Au3Sb2 [Ibam], (010) surface, 22.7 Å film by HSE06 hybrid DFT → workfunction 4.73 eV
Hf2Nb2CN3 [#123], neutral Hf-on-Nb antisite defect (Hf(Nb)), 32-atom cell by HSE06 hybrid DFT → D(E) averaged from about 0.4 eV below to about 0.4 eV above EF 0.327 states/eV per atom
Sr4RuFeO8 [#65], neutral O vacancy (V(O)) (next to 1 Ru), 28-atom cell by r2SCAN meta-GGA → D(E) averaged from about 0.4 eV below to about 0.4 eV above EF 0.198 states/eV per atom, spin polarisation near the Fermi level -96.63 %, net spin magnetic moment per cell 16 Bohr magnetons, highest spin moment of any atom 3.922 Bohr magnetons
YLuTa2O8 [#5], Mo atom occupying a Ta lattice site (Mo(Ta)) (site 1 of 2), 1 in 4 by r2SCAN meta-GGA → net spin magnetic moment per cell 1 Bohr magnetons, highest spin moment of any atom 0.800 Bohr magnetons
Ru3Rh2CoAl6(001) surface [#71], 18.8 Å film by HSE03 → workfunction 4.72 eV
B2O3-II by HSE06 hybrid DFT → calculated largest spacing between adjacent energy levels near the Fermi level 10.63 eV, calculated E_LUMO − E_HOMO 10.63 eV; vs observed: B2O3 (phase not stated): band gap 9.0 eV
Mn2GeI6, neutral Mn-on-Ge antisite in a sheet, 36-atom cell by HSEsol (remark: not the ground state) → ionization energy 6.67 eV
Ru2NiCuAl2 [#99], neutral Ru vacancy (V(Ru)) (next to 8 Al, 1 Ni and 5 Ru), 24-atom cell, from the pure elements by HSE06 hybrid DFT (remark: doubtful: it includes the strain energy of another functional's geometry) → E_form 1.51 eV
Fr2Se3 [#36] by GGA-PBEsol → electron band mass 0.47 mₑ
Pt2Cu, (0001) film, about 13 Å thick, with Pd for the outermost Pt by GGA-PBEsol → workfunction 5.33 eV
TiPdNiAl [#216], neutral Ni vacancy (V(Ni)), 32-atom cell by mBEEF → D(E) averaged from about 0.4 eV below to about 0.4 eV above EF 0.716 states/eV per atom
AsSe2 [C2/m], Sb substituting for Se (site 3 of 4), 1 in 24 by r2SCAN+D3(BJ) → a 15.80 angstrom, lattice constant b 3.848 angstrom, length of lattice vector c 12.24 angstrom, ⟨dNN⟩ at the dopant site 2.543 angstrom, volumetric strain based on volume per atom 1.385 %
BaPt2P [#141], S atom occupying a P lattice site (S(P)), 1 in 8 by SG4 → D(E) averaged from about 0.4 eV below to about 0.4 eV above EF 0.326 states/eV per atom
Y2Sc3InN6 [#47], Si atom occupying an In lattice site (Si(In)), 1 in 4 by HSE06 hybrid DFT (remark: doubtful: it includes the strain energy of another functional's geometry) → substitutional energy -0.45 eV
Ag2Cu3 [R-3m], (0001) surface, 10.7 Å film by MS-PBEl → workfunction 4.36 eV
BaCaNi2Si2 [#99], Lu atom occupying a Ba lattice site (Lu(Ba)), 1 in 4 by GGA-PBEsol → D(E) averaged from about 0.4 eV below to about 0.4 eV above EF 0.713 states/eV per atom
Ag6GaSn [#123] by BEEF-vdW (remark: doubtful) → D(E) averaged from about 0.4 eV below to about 0.4 eV above EF 0.296 states/eV per atom
HfTiS4 [#12], two-dimensional (2D) nanosheet, 4 layers by HISS → ionization energy 7.03 eV
LiBaInCl6 [#149], neutral Cl self-interstitial (Cl(i)), 27-atom cell by DD-PBE0 (remark: doubtful) → calculated largest spacing between adjacent energy levels near the Fermi level 3.807 eV
YbRh2Si2 [#139] by r2SCAN meta-GGA (remark: doubtful) → D(E) averaged from about 0.4 eV below to about 0.4 eV above EF 2.165 states/eV per atom
Ge4SeTe3 [#13] by r2SCAN meta-GGA → average volume per atom 26.6 Å³ per atom
Hf3Ti3C2N4 [#156] by r2SCAN meta-GGA → D(E) averaged from about 0.4 eV below to about 0.4 eV above EF 0.312 states/eV per atom
Ti7VC2N6 [#1], neutral Ti vacancy (Vac(Ti)) (site 7 of 7), 32-atom cell, from the pure elements by DFT-LDA (remark: doubtful: it includes the strain energy of another functional's geometry) → E_form 6.04 eV
Sn4GeSi7 [Cm], neutral Sn vacancy (site 4 of 4), 36-atom cell by GGA-PBEsol (remark: doubtful: it relaxed to a cell whose proportions differ from the given one's by over 8%) → D(E) averaged from about 0.4 eV below to about 0.4 eV above EF 0.140 states/eV per atom